compound & case & method & normal stress σ at a strain of 18% [GPa] & normal stress σ at a strain of 19.5% [GPa] \\
\hline
the Σ3 (22-1)/(001)[1-10] asymmetric tilt grain boundary in fcc Cu & pulled along its normal at 0 K with the lateral lattice held, 42-site bicrystal 2.5 Å across at its narrowest with boundaries 13 Å apart, 450 eV cutoff, strain counted from the clean bicrystal's length, tension positive & DFT (PBEsol) & 21.8 & 22.7 \\